When LaAu5O8 (lanthanum gold oxide) [#82] is calculated with DFT (r2SCAN), the volumetric mass density is 10.78 g/cm3, the E_hull (compound itself excluded from the hull) is 36 meV/atom and the E_coh is 3.92 eV atom⁻¹. When TiNb2O7 (monoclinic, C2/m) is measured, the density is 4.34 g/cm³. When TiNb2O7 [Cm] is calculated with DFT (r2SCAN), the volumetric mass density is 4.29 g/cm3, the E_hull (compound itself excluded from the hull) is 9 meV/atom and the E_coh is 6.75 eV atom⁻¹. As measured, Tl2SnS3 (C2/m) has a density of 6.3 g/cm³ (monoclinic, calculated from lattice parameters, X-ray density). When Tl2SnS3 (thallium tin sulfide) [#12] is calculated with DFT (r2SCAN), the volumetric mass density is 6.11 g/cm3, the E_hull (compound itself excluded from the hull) is 11 meV/atom and the E_coh is 3.20 eV atom⁻¹. Measurements on NbI4 (α, Cmc21) find a density of 5.64 g/cm³ (X-ray density). When NbI4 (niobium iodide) [#2] (spin-unpolarized) is calculated with r2SCAN+rVV10, the volumetric mass density is 5.48 g/cm3 and the E_coh is 3.06 eV atom⁻¹. We ran DFT (r2SCAN) on Rb2Sr(O2)2 [I-42d] and found that its volumetric mass density is 4.03 g/cm3, its E_hull (compound itself excluded from the hull) is 1 meV/atom and its E_coh is 3.66 eV atom⁻¹. When Lu5Ni2Sb [I4/mcm] is calculated with DFT (r2SCAN), the volumetric mass density is 10.34 g/cm3, the E_coh is 4.75 eV atom⁻¹ and the total DOS at the Fermi energy is 0.75 per eV per atom. We ran r2SCAN+rVV10 on Cl2MnO2Sr2 [#139] and found that its volumetric mass density is 4.33 g/cm3, its E_hull (compound itself excluded from the hull) is 16 meV/atom and its E_coh is 4.95 eV atom⁻¹. We ran DFT (r2SCAN) on Li5CoN3 (lithium cobalt nitride) [#12] and found that its volumetric mass density is 2.79 g/cm3, its E_hull (compound itself excluded from the hull) is -21 meV/atom and its E_coh is 3.42 eV atom⁻¹. We ran DFT (PBE) on B2 ScCd [Pm-3m] and found that its volumetric mass density is 5.88 g/cm3, its E_hull (compound itself excluded from the hull) is -95 meV/atom, its E_coh is 2.73 eV atom⁻¹ and its total DOS at the Fermi energy is 1.06 per eV per atom. When Fe3Se4 (monoclinic, pseudo NiAs type, C2/m) is measured, the density is 6.52 g/cm³ (powder, 293 K, X-ray density from cell, neutron diffraction). We ran DFT (r2SCAN) on Fe3Se4 [I-42m] and found that its volumetric mass density is 4.86 g/cm3 and its E_coh is 3.77 eV atom⁻¹. We ran DFT (PBE) on Cs2NaTlAs2 (cesium sodium thallium arsenide) [#72] and found that its volumetric mass density is 4.97 g/cm3, its E_hull (compound itself excluded from the hull) is -19 meV/atom and its E_coh is 2.13 eV atom⁻¹. We ran DFT (PBE) on Sc2H (scandium hydride) [#156] and found that its volumetric mass density is 2.92 g/cm3, its E_coh is 3.83 eV atom⁻¹ and its total DOS at the Fermi energy is 0.83 per eV per atom. We ran DFT (r2SCAN) on KTlO2 (potassium thallium oxide) [#122] and found that its volumetric mass density is 6.11 g/cm3 and its E_hull (compound itself excluded from the hull) is 82 meV/atom. Experiment gives W (Im-3m) a density of 19.3 g/cm³ (bulk) and a cohesive energy of 203 kcal/mol (298 K). We ran DFT (r2SCAN) on bcc W and found that its volumetric mass density is 19.19 g/cm3, its E_hull (compound itself excluded from the hull) is -1 meV/atom, its E_coh is 7.97 eV atom⁻¹ and its total DOS at the Fermi energy is 0.38 per eV per atom. When Lu5IrPb2 intermetallic [#140] is calculated with DFT (r2SCAN), the volumetric mass density is 11.93 g/cm3, the E_hull (compound itself excluded from the hull) is -13 meV/atom, the E_coh is 5.01 eV atom⁻¹ and the total DOS at the Fermi energy is 0.44 per eV per atom. In experiments on K3CoF6 (phase not stated), the density is 3.11 g/cm³. When K3CoF6 (potassium cobalt fluoride) [#15] is calculated with r2SCAN+U, the volumetric mass density is 3.12 g/cm3 and the E_hull (compound itself excluded from the hull) is -24 meV/atom. We ran DFT (PBE) on CaFeN2 (calcium iron nitride) [#122] and found that its volumetric mass density is 4.14 g/cm3, its E_coh is 4.77 eV atom⁻¹ and its total DOS at the Fermi energy is 0.49 per eV per atom. We ran DFT (r2SCAN) on C5O10Rb4 [#10] and found that its volumetric mass density is 3.01 g/cm3 and its E_coh is 5.25 eV atom⁻¹. We ran r2SCAN+U on Fe3O5 (iron oxide) [#15] and found that its volumetric mass density is 5.11 g/cm3, its E_hull (compound itself excluded from the hull) is 119 meV/atom and its total DOS at the Fermi energy is 0.08 per eV per atom. We ran r2SCAN+U+rVV10 on Br3Cl3W2 [#51] and found that its volumetric mass density is 5.36 g/cm3 and its E_hull (compound itself excluded from the hull) is 23 meV/atom. When Ta5Fe3Ir2Sb5 [Imm2] is calculated with DFT (PBE), the volumetric mass density is 12.21 g/cm3, the E_hull (compound itself excluded from the hull) is 108 meV/atom, the E_coh is 5.81 eV atom⁻¹ and the total DOS at the Fermi energy is 0.93 per eV per atom. When AsBr6Cs [#148] is calculated with DFT (r2SCAN), the volumetric mass density is 4.20 g/cm3 and the E_coh is 2.13 eV atom⁻¹. When LiCuO2 (lithium copper oxide) [#12] is calculated with DFT (r2SCAN), the volumetric mass density is 4.58 g/cm3 and the E_coh is 4.04 eV atom⁻¹. When Lu2NiBC2 [P4/nmm] is calculated with DFT (r2SCAN), the volumetric mass density is 9.82 g/cm3, the E_hull (compound itself excluded from the hull) is 101 meV/atom, the E_coh is 6.30 eV atom⁻¹ and the total DOS at the Fermi energy is 0.44 per eV per atom.